Computed values

Pd2S4U (space group C2/c), neutral sulfur antisite on the palladium site, 28-atom cell by r²SCAN => net spin moment of the cell 8 μB, largest spin moment on one atom 1.964 μB
As4BeMgSi2 (space group I-4), neutral silicon vacancy defect (site 2 of 2), 64-atom cell by r²SCAN => net spin moment of the cell 2 μB, largest spin moment on one atom 0.196 μB
CdFr2Te2 (space group Ibam), antimony substitutional on tellurium, 1 in 12 by r2SCAN+rVV10 => net spin moment of the cell 1 μB, largest spin moment on one atom 0.426 μB
MgO6RhSr2 (space group I4/m), neutral strontium vacancy defect, 30-atom cell by HSEsol (remark: not the ground state) => net spin moment of the cell 11 μB, largest spin moment on one atom 1.424 μB
Bi2Ge3O9 (space group P63/m), carbon substitutional on oxygen (next to 1 Ge), 1 in 18 by r²SCAN => net spin moment of the cell 2 μB, largest spin moment on one atom 1.075 μB
AsClSe, neutral chlorine vacancy defect in a sheet, 36-atom cell by GGA-PBEsol => net spin moment of the cell 1 μB, largest spin moment on one atom 0.083 μB
In5P2Sb3 (space group Cm), neutral phosphorus vacancy defect (site 1 of 2), 40-atom cell by GGA-PBEsol (remark: doubtful) => net spin moment of the cell 0.379 μB, largest spin moment on one atom 0.028 μB
CdHgMgS3 (space group Cm), neutral mercury vacancy defect (site 2 of 2), 24-atom cell by optB86b-vdW (remark: doubtful: the moment doesn't fit the electron count, so bands are partly filled on this k-mesh) => net spin moment of the cell 1.447 μB, largest spin moment on one atom 0.264 μB
AsIn3PSb (space group P-4m2), neutral indium antisite on the arsenic site, 24-atom cell by GGA-PBEsol (remark: doubtful) => net spin moment of the cell 0.222 μB, largest spin moment on one atom 0.030 μB
cubic yttria (space group Ia-3), cerium substitutional on yttrium (site 1 of 2), 1 in 16 by optPBE-vdW => net spin moment of the cell 1 μB, largest spin moment on one atom 0.911 μB
IrLiSiTi (space group F-43m), magnesium substitutional on lithium, 1 in 16 by HISS (remark: doubtful) => net spin moment of the cell 0.250 μB, largest spin moment on one atom 0.031 μB
AlBiCd2O6 (space group R3), neutral cadmium vacancy defect (site 1 of 2), 40-atom cell by r2SCAN+D3(BJ)-ATM => net spin moment of the cell 2 μB, largest spin moment on one atom 0.182 μB
AlAs4Ga6P3 (space group Imm2), neutral aluminum antisite on the phosphorus site (site 3 of 3), 28-atom cell by r²SCAN (remark: doubtful) => net spin moment of the cell 0.469 μB, largest spin moment on one atom 0.081 μB
Ga2InP3 (space group P2), neutral phosphorus vacancy defect (next to 3 Ga and 1 In), 24-atom cell by GGA-PBEsol (remark: doubtful) => net spin moment of the cell 0.333 μB, largest spin moment on one atom 0.039 μB
AsNaSr (space group F-43m), neutral interstitial lithium, 24-atom cell by r²SCAN (remark: doubtful: the moment doesn't fit the electron count, so bands are partly filled on this k-mesh) => net spin moment of the cell 0.794 μB, largest spin moment on one atom 0.050 μB
GeHgI6K2 (space group R3), bismuth substitutional on mercury, 1 in 4 by GGA-PBEsol => net spin moment of the cell 1 μB, largest spin moment on one atom 0.334 μB
FeMg2O6Ta (space group R3), neutral tantalum vacancy defect, 40-atom cell by TASK (remark: not the ground state) => net spin moment of the cell 15 μB, largest spin moment on one atom 4.224 μB
Ba2ZnO3 (space group C2/c), Co substituting for Zn, 1 in 4 by WC => net spin moment of the cell 3 μB, largest spin moment on one atom 2.371 μB
Bi2Sb2S3Te3, Zr substituting for Bi in a sheet, 1 in 4 by r²SCAN (remark: doubtful) => net spin moment of the cell 0.333 μB, largest spin moment on one atom 0.041 μB
FeNa2Se2 (space group Ibam), neutral iron self-interstitial, 30-atom cell by LAK (remark: not the ground state) => net spin moment of the cell 26 μB, largest spin moment on one atom 3.401 μB
Co2F6Pb (space group P-31m), neutral cobalt self-interstitial, 27-atom cell by BLYP => net spin moment of the cell 19 μB, largest spin moment on one atom 2.654 μB
CrMnO8Sb2 (space group Cmmm), neutral interstitial helium, 24-atom cell by r²SCAN (remark: not the ground state) => net spin moment of the cell 14 μB, largest spin moment on one atom 3.474 μB
Cu2ZnSiS4 (space group Pmn21), Pb substituting for Cu, 1 in 8 by GGA-PBEsol (remark: doubtful) => net spin moment of the cell 0.226 μB, largest spin moment on one atom 0.030 μB
Ga2SSi (space group I-42d), zinc substitutional on gallium, 1 in 20 by vdW-DF2 (remark: doubtful: the moment doesn't fit the electron count, so bands are partly filled on this k-mesh) => net spin moment of the cell 0.775 μB, largest spin moment on one atom 0.071 μB
GeS5Se5Sn4, neutral sulfur vacancy defect (site 1 of 5) in a sheet, 30-atom cell by r2SCAN+rVV10 (remark: doubtful: the moment doesn't fit the electron count, so bands are partly filled on this k-mesh) => net spin moment of the cell 0.667 μB, largest spin moment on one atom 0.112 μB
Ga4S3Se (space group P-6m2), lead substitutional on gallium (site 4 of 4), 1 in 24 by rVV10 (remark: doubtful) => net spin moment of the cell 0.250 μB, largest spin moment on one atom 0.030 μB
CsO8P2Ta (space group C2/m), neutral cesium vacancy defect, 48-atom cell by GGA-PBEsol (remark: doubtful) => net spin moment of the cell 1 μB
Mg2N4SiSn (space group P21), neutral nitrogen vacancy defect (site 1 of 4), 32-atom cell by r²SCAN => net spin moment of the cell 1 μB, largest spin moment on one atom 0.098 μB
BiKSTe (space group R3m), phosphorus substitutional on tellurium, 1 in 7 by GGA-PBEsol => net spin moment of the cell 0.923 μB, largest spin moment on one atom 0.091 μB
AlGa7Se4Te4 (space group P3m1), lead substitutional on gallium (site 5 of 7), 1 in 21 by MS1 (remark: doubtful) => net spin moment of the cell 0.250 μB, largest spin moment on one atom 0.033 μB
ilmenite zinc metastannate, vanadium substitutional on zinc, 25% V by DD-RSH-CAM => net spin moment of the cell 3 μB, largest spin moment on one atom 2.707 μB
CuH2K (space group I-42d), neutral hydrogen vacancy defect, 32-atom cell by TM => net spin moment of the cell 0.932 μB, largest spin moment on one atom 0.068 μB